Computed values

* Cs2GeP2 (Ibam), biaxially strained by -1.2% in the (100) plane: PBEsol+D3 strain-induced change in total energy 1.659 meV per atom, mean in-plane stress σ_∥ (positive = tensile) -0.713 GPa